Computed values

crystal	space group	system	method	result	experimental value
Ba3W2O9	R-3m	-	HSE06	unit-cell parameter a 5.730 angstrom; unit cell dimension c 20.95 angstrom; ρ_calc 7.723 g/cm³; mean nearest-neighbour distance 2.090 angstrom	-
Hf3FeRh2	P4/mmm, no. 123	+1.2% isotropic strain within the (001) plane	r2SCAN	unit-cell parameter a 3.255 angstrom; unit cell dimension c 9.488 angstrom; ρ_calc 13.16 g/cm³; mean nearest-neighbour distance 2.768 angstrom; shortest Rh–neighbor distance in the first coordination shell 2.782 angstrom; longest center-to-vertex distance in the Rh coordination polyhedron 3.255 angstrom	-
Pb4GaTaO8	Cmmm, no. 65	P = 6 GPa	r2SCAN	unit-cell parameter a 5.499 angstrom; lattice constant b 12.80 angstrom; unit cell dimension c 5.494 angstrom; ρ_calc 10.37 g/cm³; mean nearest-neighbour distance 2.105 angstrom; shortest Pb–neighbor distance in the first coordination shell 2.377 angstrom	-
FeGe2 (iron digermanide)	P4/mmm, no. 123	FM spin arrangement	PBEsol	unit-cell parameter a 2.814 angstrom; unit cell dimension c 5.347 angstrom; ρ_calc 7.890 g/cm³; mean nearest-neighbour distance 2.457 angstrom	FeGe2 (tetragonal, I4/mcm): density = 7.7 g/cm³
WMo2S2Se2Te2	P3m1, no. 156	-	r2SCAN+D3(BJ)	unit-cell parameter a 3.320 angstrom; unit cell dimension c 20.45 angstrom; ρ_calc 7.257 g/cm³; mean nearest-neighbour distance 2.552 angstrom; shortest Te–neighbor distance in the first coordination shell 2.685 angstrom; longest center-to-vertex distance in the Te coordination polyhedron 2.686 angstrom	-
Sr3PbSn2O9	P-3m1, no. 164	-	r2SCAN	unit-cell parameter a 5.827 angstrom; unit cell dimension c 7.144 angstrom; ρ_calc 6.731 g/cm³; mean nearest-neighbour distance 2.214 angstrom	-
ScAgV2O7	C2	-	HSE06	unit-cell parameter a 7.324 angstrom; lattice constant b 8.653 angstrom; unit cell dimension c 4.945 angstrom; ρ_calc 3.998 g/cm³; mean nearest-neighbour distance 1.788 angstrom; ∠(a, c) of the conventional cell 103.6 degrees	-
Hf4NbFe5	P4/mmm	no spin	PBEsol	unit-cell parameter a 3.078 angstrom; unit cell dimension c 15.36 angstrom; ρ_calc 12.39 g/cm³; mean nearest-neighbour distance 2.651 angstrom	-